CsBe2PH2 (space group Cmcm)
functional: DFT (r2SCAN)
magnitude of the Be quadrupole coupling constant: 0.341 MHz
highest nuclear quadrupole resonance frequency of beryllium: 0.177 MHz
P-site V_zz: 0.46 ×10²¹ V/m²
electric field gradient asymmetry η at the phosphorus nucleus: 0.75
H-site V_zz: -0.66 ×10²¹ V/m²
electric field gradient asymmetry η at the hydrogen nucleus: 0.42

Cs2RbKI4 (space group P2/m)
functional: r²SCAN+rVV10
magnitude of the K quadrupole coupling constant: 0.414 MHz
highest nuclear quadrupole resonance frequency of potassium: 0.210 MHz

MgCuGe (space group P4/nmm)
functional: DFT (r2SCAN)
magnitude of the Cu quadrupole coupling constant: 2.31 MHz
highest nuclear quadrupole resonance frequency of copper: 1.16 MHz
Ge-site V_zz: -3.69 ×10²¹ V/m²
electric field gradient asymmetry η at the germanium nucleus: 0.00
magnitude of the Ge quadrupole coupling constant: 17.5 MHz
highest nuclear quadrupole resonance frequency of germanium: 2.91 MHz

CsGaH₃ (space group P1̄)
functional: DFT (r2SCAN)
magnitude of the Ga quadrupole coupling constant: 19.7 MHz
highest nuclear quadrupole resonance frequency of gallium: 10.3 MHz

MgNb₂Se₄ (space group C2/m)
functional: DFT (r2SCAN)
magnitude of the Nb quadrupole coupling constant: 24.1 MHz
highest nuclear quadrupole resonance frequency of niobium: 3.84 MHz

CdPb2O2At2 (space group C2/m)
functional: r²SCAN+rVV10
magnitude of the O quadrupole coupling constant: 1.08 MHz
highest nuclear quadrupole resonance frequency of oxygen: 0.286 MHz
At-site V_zz: 28.2 ×10²¹ V/m²
electric field gradient asymmetry η at the astatine nucleus: 0.23

Sc2MoRu5B2 (space group P4/mbm)
functional: DFT (r2SCAN)
magnitude of the Mo quadrupole coupling constant: 1.90 MHz
highest nuclear quadrupole resonance frequency of molybdenum: 0.569 MHz
B-site V_zz: 0.06 ×10²¹ V/m²
electric field gradient asymmetry η at the boron nucleus: 0.36
magnitude of the B quadrupole coupling constant: 0.055 MHz
highest nuclear quadrupole resonance frequency of boron: 0.028 MHz

Mg14CrAl (space group Amm2)
functional: DFT (r2SCAN)
magnitude of the Al quadrupole coupling constant: 1.40 MHz
highest nuclear quadrupole resonance frequency of aluminum: 0.410 MHz

silver cyanate (AgOCN) (space group P2₁/m)
functional: r²SCAN+rVV10
magnitude of the O quadrupole coupling constant: 5.39 MHz
highest nuclear quadrupole resonance frequency of oxygen: 1.60 MHz
N-site V_zz: -1.95 ×10²¹ V/m²
electric field gradient asymmetry η at the nitrogen nucleus: 1
magnitude of the N quadrupole coupling constant: 0.963 MHz
highest nuclear quadrupole resonance frequency of nitrogen: 0.963 MHz

La3Mg3IrPt2 (space group P-62m)
functional: DFT (r2SCAN)
magnitude of the Mg quadrupole coupling constant: 4.78 MHz
highest nuclear quadrupole resonance frequency of magnesium: 1.41 MHz

Hf₂ZrAl (space group P4/mmm)
functional: DFT (r2SCAN)
magnitude of the Zr quadrupole coupling constant: 3.59 MHz
highest nuclear quadrupole resonance frequency of zirconium: 1.08 MHz
Al-site V_zz: 0.16 ×10²¹ V/m²
electric field gradient asymmetry η at the aluminum nucleus: 0.00
magnitude of the Al quadrupole coupling constant: 0.572 MHz
highest nuclear quadrupole resonance frequency of aluminum: 0.172 MHz

SrMgGe₂O₆ (space group C2/c)
functional: DFT (r2SCAN)
magnitude of the Mg quadrupole coupling constant: 3.18 MHz
highest nuclear quadrupole resonance frequency of magnesium: 0.936 MHz
Ge-site V_zz: -12.0 ×10²¹ V/m²
electric field gradient asymmetry η at the germanium nucleus: 0.65
magnitude of the Ge quadrupole coupling constant: 56.6 MHz
highest nuclear quadrupole resonance frequency of germanium: 9.11 MHz

BaAu₂Ga₂Sn (space group P3̄m1)
functional: DFT (r2SCAN)
magnitude of the Ga quadrupole coupling constant: 29.9 MHz
highest nuclear quadrupole resonance frequency of gallium: 14.9 MHz
Sn-site V_zz: -2.87 ×10²¹ V/m²
electric field gradient asymmetry η at the tin nucleus: 0.00

Cs2AgCuBr4 (space group Fddd)
functional: r²SCAN+rVV10
magnitude of the Br quadrupole coupling constant: 100 MHz
highest nuclear quadrupole resonance frequency of bromine: 57.5 MHz

MnNiIr₂ (space group P4/mmm)
functional: DFT (r2SCAN)
magnitude of the Ni quadrupole coupling constant: 5.34 MHz
highest nuclear quadrupole resonance frequency of nickel: 2.67 MHz

Zr₃IrPt₂Al₃ (space group P6̄2m)
functional: DFT (r2SCAN)
magnitude of the Al quadrupole coupling constant: 4.91 MHz
highest nuclear quadrupole resonance frequency of aluminum: 1.36 MHz

Ba4SbAs2 (space group I-42d)
functional: r²SCAN+rVV10
magnitude of the Sb quadrupole coupling constant: 19.7 MHz
highest nuclear quadrupole resonance frequency of antimony: 5.91 MHz
As-site V_zz: -3.36 ×10²¹ V/m²
electric field gradient asymmetry η at the arsenic nucleus: 0.21
magnitude of the As quadrupole coupling constant: 25.3 MHz
highest nuclear quadrupole resonance frequency of arsenic: 12.7 MHz

BaLaNi₁₀ (space group Pmmm)
functional: DFT (r2SCAN)
magnitude of the La quadrupole coupling constant: 35.0 MHz
highest nuclear quadrupole resonance frequency of lanthanum: 7.48 MHz

Ba₂PdCuSb₂ (space group P6̄m2)
functional: r²SCAN+rVV10
magnitude of the Pd quadrupole coupling constant: 106 MHz
highest nuclear quadrupole resonance frequency of palladium: 31.7 MHz
Cu-site V_zz: 6.58 ×10²¹ V/m²
electric field gradient asymmetry η at the copper nucleus: 0.00
magnitude of the Cu quadrupole coupling constant: 35.0 MHz
highest nuclear quadrupole resonance frequency of copper: 17.5 MHz

BaCaCuGa (space group R3m)
functional: r²SCAN+rVV10
magnitude of the Ca quadrupole coupling constant: 1.50 MHz
highest nuclear quadrupole resonance frequency of calcium: 0.322 MHz
Cu-site V_zz: 6.29 ×10²¹ V/m²
electric field gradient asymmetry η at the copper nucleus: 0.00
magnitude of the Cu quadrupole coupling constant: 33.5 MHz
highest nuclear quadrupole resonance frequency of copper: 16.7 MHz

Sr2Ir3ZnGe4 (space group P-4m2)
functional: DFT (r2SCAN)
magnitude of the Zn quadrupole coupling constant: 4.59 MHz
highest nuclear quadrupole resonance frequency of zinc: 1.38 MHz

CsBiO₃ (space group R3̄)
functional: DFT (r2SCAN)
magnitude of the Bi quadrupole coupling constant: 27.1 MHz
highest nuclear quadrupole resonance frequency of bismuth: 4.52 MHz
O-site V_zz: 10.0 ×10²¹ V/m²
electric field gradient asymmetry η at the oxygen nucleus: 0.97
magnitude of the O quadrupole coupling constant: 6.20 MHz
highest nuclear quadrupole resonance frequency of oxygen: 1.65 MHz

C₁₂H₂₆Cl₂N₂O₂ (space group P1̄)
functional: r²SCAN+rVV10
magnitude of the N quadrupole coupling constant: 1.17 MHz
highest nuclear quadrupole resonance frequency of nitrogen: 1.16 MHz
Cl-site V_zz: 1.53 ×10²¹ V/m²
electric field gradient asymmetry η at the chlorine nucleus: 0.62
magnitude of the Cl quadrupole coupling constant: 3.03 MHz
highest nuclear quadrupole resonance frequency of chlorine: 1.61 MHz

Rb₈I₃BrCl₄ (space group R3̄m)
functional: r²SCAN+rVV10
magnitude of the Br quadrupole coupling constant: 19.7 MHz
highest nuclear quadrupole resonance frequency of bromine: 9.86 MHz

MnGeTeO₆ (space group P3̄1c)
functional: r²SCAN+U
magnitude of the O quadrupole coupling constant: 6.92 MHz
highest nuclear quadrupole resonance frequency of oxygen: 1.91 MHz

KVOF₃ (space group C2/m)
functional: r²SCAN+U
magnitude of the O quadrupole coupling constant: 1.39 MHz
highest nuclear quadrupole resonance frequency of oxygen: 0.387 MHz

Ni₂HfGeO₆ (space group R3)
functional: r²SCAN+U
magnitude of the Ge quadrupole coupling constant: 6.83 MHz
highest nuclear quadrupole resonance frequency of germanium: 1.14 MHz

TiPd14Cu (space group P4/mmm)
functional: DFT (r2SCAN)
magnitude of the Cu quadrupole coupling constant: 5.29 MHz
highest nuclear quadrupole resonance frequency of copper: 2.65 MHz

Mg₂NiRuAs₂ (space group Ibam)
functional: DFT (r2SCAN)
magnitude of the Ni quadrupole coupling constant: 7.64 MHz
highest nuclear quadrupole resonance frequency of nickel: 4.28 MHz
Ru-site V_zz: 1.86 ×10²¹ V/m²
electric field gradient asymmetry η at the ruthenium nucleus: 0.84
magnitude of the Ru quadrupole coupling constant: 20.7 MHz
highest nuclear quadrupole resonance frequency of ruthenium: 5.61 MHz

Li2Ga2GeS6 (space group Fdd2)
functional: DFT (r2SCAN)
magnitude of the Ga quadrupole coupling constant: 13.8 MHz
highest nuclear quadrupole resonance frequency of gallium: 7.85 MHz
Ge-site V_zz: -2.77 ×10²¹ V/m²
electric field gradient asymmetry η at the germanium nucleus: 0.12
magnitude of the Ge quadrupole coupling constant: 13.1 MHz
highest nuclear quadrupole resonance frequency of germanium: 2.18 MHz

Ba₂Zn₃InAl₄ (space group P4̄m2)
functional: DFT (r2SCAN)
magnitude of the In quadrupole coupling constant: 191 MHz
highest nuclear quadrupole resonance frequency of indium: 31.9 MHz

Rb₂LiInP₂ (space group Ibam)
functional: r²SCAN+rVV10
magnitude of the Li quadrupole coupling constant: 0.090 MHz
highest nuclear quadrupole resonance frequency of lithium: 0.049 MHz
In-site V_zz: -1.75 ×10²¹ V/m²
electric field gradient asymmetry η at the indium nucleus: 0.17
magnitude of the In quadrupole coupling constant: 32.8 MHz
highest nuclear quadrupole resonance frequency of indium: 5.45 MHz